Cu2BeSnTe4 [I-42m], temperature: 300 by Boltzmann equation in r2SCAN (remark: without scattering by electrons) -> mean κ_lat at T = 300 K obtained by solving the phonon Boltzmann equation with r2SCAN force constants 11.38 W m⁻¹ K⁻¹, 300 K lattice thermal conductivity (LTC) in the lowest-κ direction from r2SCAN Boltzmann transport calculations 10.17 W m⁻¹ K⁻¹, lattice thermal conductivity anisotropy ratio κ_max/κ_min at 300 K (BTE, r2SCAN) 1.18
yttrium bismuth selenide YBiSe3 [R3m, no. 160] by DFT-r2SCAN -> calculated density 6.01 g/cm3, formation energy with respect to competing phases 38 meV/atom, cohesive energy (E_coh) 4.07 eV per atom
β-V2O5 by r2SCAN+D4 -> enthalpy of formation -2.49 eV per atom; vs experimental value: V2O5 (Pmmn): formation enthalpy = -1600 kJ/mol (298 K)
barium strontium zirconium oxide BaSr3Zr4O12 [Pm, no. 6] by Boltzmann equation in r2SCAN -> off-diagonal fraction κOD/κL at 300 K (BTE, r2SCAN) 26.11 %, lattice thermal conductivity anisotropy ratio κ_max/κ_min at 300 K (BTE, r2SCAN) 1.12, 300 K lattice thermal conductivity (LTC) in the lowest-κ direction from r2SCAN Boltzmann transport calculations 2.51 W m⁻¹ K⁻¹, mean relative phonon linewidth at 300 K (r2SCAN) 3.8 %, mean κ_lat at T = 300 K obtained by solving the phonon Boltzmann equation with r2SCAN force constants 2.68 W m⁻¹ K⁻¹
yttrium gallium oxide Y3GaO6 [Cmc21, no. 36] by r2SCAN+rVV10 -> piezoelectric d coefficient for hydrostatic loading 0.1 pC/N, minimum principal piezoelectric strain coefficient for a field along the polar axis -0.8 pC/N, highest piezoelectric charge constant in shear 5.8 pC/N, max. thickness-shear k² 1.5 %
Cu2SiS3 [Cmc21, no. 36], temperature: 600, carriers: holes, doping: 19 by strained cells' stresses (r2SCAN+rVV10) -> longitudinal (P-wave) modulus fed into AMSET 145 GPa
Ag2FeSnS4 [I-4] by DFT-r2SCAN -> magnetization M 0.00 μ_B/atom
Fe2Pd5 intermetallic [C2/c, no. 15] by phonons alone in PBEsol, with the spins held in order, at 300 K -> electron MFP for e-ph scattering ℓe-ph(300 K) 50.7 nm, ρph(300 K) 4.82 μΩ·cm
strontium niobium oxide SrNb8O14 [Pbam, no. 55] by DFT-r2SCAN -> magnetization M 0.00 μ_B/atom
yttrium scandium nitride Y5ScN6 [C2/m, no. 12] by DFT-HSE06 -> cell volume per atom 14.0 A^3/atom
ZnTeO3 [Pbca, no. 61] by r2SCAN with the gap of HSE06, with independent particles -> k (film, λ = 248 nm) 0.20, film n at 248 nm 2.73
YAgTe2 [P-421m], temperature: 600, bands: hse06, doping: 19 by Boltzmann transport at a constant relaxation time (r2SCAN's bands fitted to HSE06's, with spin-orbit coupling) -> p-type Seebeck coefficient S (10¹⁹ cm⁻³, 600 K, CRTA) 335 μV/K, m*_cond (10¹⁹ holes/cm³, 600 K) 0.44 m0, complexity factor at 600 K under 10¹⁹ cm⁻³ hole doping 1.9, power factor S²σ at optimal hole doping at 600 K for a relaxation time of 10 fs 19.1 μW/(cm K²), p-type PF_max (best axis, 600 K, τ = 10 fs) 19.5 μW/(cm K²), p-type PF_best/PF_worst at 600 K and the optimal doping for the best axis 1.1
spinel Ni2GeO4 by r2SCAN+U, from the elastic constants -> polycrystalline longitudinal sound velocity 7.39 km s⁻¹, polycrystalline shear wave velocity vs 3.89 km s⁻¹, θD from the elastic constants Cij 601 K; vs experimental value: longitudinal speed of sound = 7.14 km/s (spinel, polycrystal), transverse speed of sound = 3.93 km/s (spinel, polycrystal)
triple perovskite LiBa3Os2O9 by r2SCAN+DMFT at 600 K -> relative change in ρ at one-tenth of the assumed scattering rate 20 %, electronic thermal conductivity κe in the paramagnetic state at 600 K from DMFT 0.7 W m⁻¹ K⁻¹
Y2SbSe [Pmmn, no. 59], (1 0 2) surface by DFT-r2SCAN -> surface energy σ 0.54 J/m^2
Nb5Si3 [I4/mcm] by DFT-r2SCAN -> r2SCAN resistivity of a square wire of width 8 nm at 300 K, including any spin-orbit correction 70.3 μΩ·cm, Drude relaxation time at 300 K 10.09 fs, Ziman resistivity ρe-ph at T = 77 K (r²SCAN plus SOC correction, if any) 6.33 μΩ·cm, Drude plasma frequency calculated with r2SCAN 3.02 eV, r2SCAN phonon-limited temperature coefficient of resistivity α at 300 K with any correction for spin-orbit coupling 0.382 % per K, r2SCAN electrical resistivity anisotropy ratio (max/min, including any SOC correction) 1.19
lanthanum magnesium oxide La3MgO [Pm-3m, no. 221] by r2SCAN+rVV10, for the best-conducting or the mean polarisation (remark: above a zero of ε1 at 1.44 eV that is too damped to count) -> Epl of the lowest plasmon mode (best-conducting or average polarization) 5.61 eV
LaZrIr intermetallic [Cmcm, no. 63] by DFT-r2SCAN -> cell volume per atom 24.4 A^3/atom
Nb6RhAu intermetallic [Pm-3, no. 200] by DFT-r2SCAN -> width of the spectral range with hyperbolic behavior 0.00 eV, chroma in the L*a*b* color space 1.5, CIELAB L* 85, a* -1, colour coordinate b* -1, minimum plasma energy over polarizations 2.96 eV
TbPdSb2 [P4/nmm] by DFT-r2SCAN (remark: 4f moments left out) -> magnetization M 0.00 μ_B/atom
Bi2MgMnO6 [C2/c] by r2SCAN+U -> compression modulus 122 GPa
Ti4N5 [I4/m] by r2SCAN+rVV10 -> magnetization M 0.00 μ_B/atom
Bi3W2SbO12 [P1, no. 1] by DFT-HSE06 -> theoretical E_gap 2.80 eV
AgMg2AlTe4 [I-42m] by DFT-HSE06 -> cell volume per atom 32.3 A^3/atom